DFT results

Within rev-vdW-DF2//r2SCAN+rVV10, the etch step (*N)3SiF + HF(g) + NH3(g) → (*N)2SiF2 + *NH + NH3(g) (HF breaking the Si-N back bond, with NH3 as the proton's relay) on Si<sub>3</sub>N<sub>4</sub> (amorphous, surface F: 4.3 nm⁻², surface NH: 4.3 nm⁻²) (at the Si that starts bonded to F at 1.58, N at 1.73, N at 1.77 and N at 1.80 Å, whose 1.80 Å bond breaks, 1.16 nm² cell) (remark: not checked against measurements; its edge-sharing tetrahedra may be unusually reactive; one patch of a glass that a learned potential made; one site of one small amorphous model; the surface is metastable, as it has a lower form) is found to have an energy of the separated products relative to the separated reactants of -1.81 eV, a relative energy of the adsorbed product state (separated reactants = 0) of -2.37 eV and an energy required to desorb the volatile reaction product of 0.56 eV.
Cleavage along the (100) plane of barium metastannate (BaSnO<sub>3</sub>) (space group Pm-3m) (cubic perovskite structure, cut between atomic planes 2.07 Å apart, with Ba and O outermost on one side and Sn and O on the other) was studied in DFT-r2SCAN (remark: on a k-mesh that may miss the band edges), where its calculated energy gap E<sub>g</sub> with the separation across the cleavage plane rigidly increased by 0.15 Å equals 1.37 eV, its calculated energy gap E<sub>g</sub> with the separation across the cleavage plane rigidly increased by 0.3 Å equals 1.20 eV, its calculated energy gap E<sub>g</sub> with the separation across the cleavage plane rigidly increased by 0.41 Å equals 1.07 eV, its calculated energy gap E<sub>g</sub> with the separation across the cleavage plane rigidly increased by 0.45 Å equals 1.01 eV, its calculated energy gap E<sub>g</sub> with the separation across the cleavage plane rigidly increased by 0.6 Å equals 0.80 eV and its calculated energy gap E<sub>g</sub> with the separation across the cleavage plane rigidly increased by 0.8 Å equals 0.52 eV.
the intermediate in the aqueous cleavage of the Si-Si bond of SiH(OH)-Si on an edge of a ten-atom cage cut from silicon and capped with H, as on a (100) face (a cluster model of silicon) by HF with H3O⁺ (3 further explicit waters, etchant at 1 mol/L, its parts already together, associative path; at this point: adduct) was studied in ωB97M-V/SMD//B3LYP-D4, where its Wiberg index of the scissile Si–Si bond to the leaving group equals 0.79, its charge of the central Si in Knizia's intrinsic atomic orbital scheme equals 0.92 e, its partial charge on the leaving silicon from intrinsic atomic orbital analysis equals -0.13 e and its WBI(Si–F, new bond) equals 0.32.
Ge on Se's site in MgZnSe2 (space group P-4m2) (an ordered alloy) was studied in DD-RSH-CAM (remark: this charge state isn't settled), where its d<sub>NN</sub>(Ge–Zn) at q = 0 equals 2.45 Å, its Ge dopant offset from the lattice site at q = 0 equals 0.20 Å, its d<sub>NN</sub>(Ge–Zn) at q = -1 equals 2.39 Å, its Ge dopant offset from the lattice site at q = -1 equals 0.13 Å, its d<sub>NN</sub>(Ge–Zn) at q = -2 equals 2.35 Å and its Ge dopant offset from the lattice site at q = -2 equals 0.11 Å.
Within r2SCAN+rVV10 on rescaled rev-vdW-DF2 geometries, subsurface interstitial S in stepped Ir(211) (1.4 S atoms/nm², most stable site up to 2.15 Å deep) (remark: the same calculation in rev-vdW-DF2 missed its lab check on pure metals; a host atom moved far off its site) is found to have a sulfur absorption energy from H<sub>2</sub>S gas with release of H<sub>2</sub> gas (positive = endothermic) of 1.45 eV and an energy with respect to surface-adsorbed S of 4.08 eV.
an O vacancy holding one H in amorphous In-Hf oxide (In:Hf = 5:1) was studied in DFT-HSE06 (remark: a learned potential made the glass; not checked against measurements; in r2SCAN it would probably ionise first at some sites), where its SD over sites of the lowest one-hop barrier from H on a metal to a hydroxyl, charge state +1 equals 0.33 eV and its σ(E<sub>a</sub>,min) over sites for a single metal-to-metal H hop, q = +1 equals 0.43 eV.
Within r2SCAN ΔSCF on r2SCAN+rVV10 geometries, an N atom (bonded to 2 C and Si) of intact adsorbed SiH2(NEt2)2 on ZrO<sub>2</sub>(-111) (monoclinic, clean surface) (coverage 0.75 per nm²) (remark: its lab check passed, but had no case like this) is found to have a N 1s BE (vs. E<sub>vac</sub> of the adsorbate-free surface, one-point calibration to experiment) of 403.05 eV.
One impact of a neutral 25 eV Cl atom on fluorinated monoclinic HfO<sub>2</sub>(-111) surface with 18.3 F atoms per nm² (incident along the normal, aimed at a point 0.1 Å from the highest Hf atom, on a line that passes 0.54 Å from F 1.8 Å above the top and 0.10 Å from Hf at the top, slab at 0 K, depths below the host's highest atom, negative above it) was studied in r2SCAN molecular dynamics (remark: one trajectory, not a mean), where its E<sub>kin</sub> of the slab at 0.8 fs equals 0.00 eV, its E<sub>kin</sub> of the slab at 6.2 fs equals 0.00 eV, its E<sub>kin</sub> of the slab at 11.6 fs equals 0.01 eV, its E<sub>kin</sub> of the slab at 17.3 fs equals 0.64 eV, its E<sub>kin</sub> of the slab at 21.1 fs equals 3.49 eV and its E<sub>kin</sub> of the slab at 25.4 fs equals 10.65 eV.
Mg-alloyed rock-salt BaO containing 2 Mg in place of Ba per 16 formula units (one quasi-random cell, stress-free, space group Cm, pseudocubic axes a ≤ b ≤ c) was studied in DFT-PBEsol (remark: the same calculation in PBEsol on the r2SCAN+rVV10 structure missed its lab check), where its electronic dielectric constant along a equals 4.21, its b-axis optical permittivity equals 4.21 and its cc component of the high-frequency dielectric tensor ε<sub>∞</sub> equals 4.22.
a single copper adatom on one pseudomorphic layer of Cu on Pt(111) was studied in RPBE (remark: not checked against measurements; the added element's arrangement is assumed), where its adatom migration barrier for hopping in the most favorable direction equals 0.066 eV and its exchange-mechanism migration barrier of the adatom at the surface equals 0.567 eV.
Within DD-PBE0 on r2SCAN geometries, one excess Mo atom in hydrogenated a-SiCN at 21 at.% H (charge +1, mean over cells) (remark: not checked against measurements; the glass is a bond-switching model; an electronic state is unsure; the guest binds to a flaw of the glass in some cells; charge or spin leaves the guest in some cells) is found to have a migration barrier over 10 Å from the lowest-energy site of 4.44 eV.
the reaction MoOCl4* + SiI3* → MoOCl3* + SiClI3* on Si-terminated Mo5Si3(110) was studied in harmonic transition-state theory on RPBE//rev-vdW-DF2 (remark: a bond is so stretched that an adsorbate may be little more than its pieces; a much lower path may exist; the path's real top is probably higher; only an estimate, as no saddle converged), where its log10 of the reverse rate constant in s⁻¹ at 300 °C, per site at unit coverages equals -10.9.